crystal & case & theory & remark & result \\
\hline
cubic scandium oxide & interstitial Pd atom (Pd$_{\mathrm{i}}$) & r²SCAN with HSE06 band edges & a lower state may be missing; less sure for a partly filled d or f shell; the host's gap may be too narrow & (2+/+) level relative to the valence band maximum 2.29 eV; (2+/+) level's depth below the conduction band minimum 3.40 eV; (+/0) level relative to the valence band maximum 2.89 eV; (+/0) level's depth below the conduction band minimum 2.80 eV \\
CH$_2$CHCHCH(a) → CHCHCHCH(a) + H(a) on the Al-terminated (10-11) face of Ni$_2$Al$_3$ & - & rev-vdW-DF2 & - & transition-state C–H bond length for the bond being broken 1.91 Å; ν‡ (magnitude of the imaginary frequency, fixed slab) 596 cm⁻¹; net atomic Bader charges summed over the adsorbate in the transition state -2.30 e; zero-point energy correction to the forward activation energy -0.15 eV \\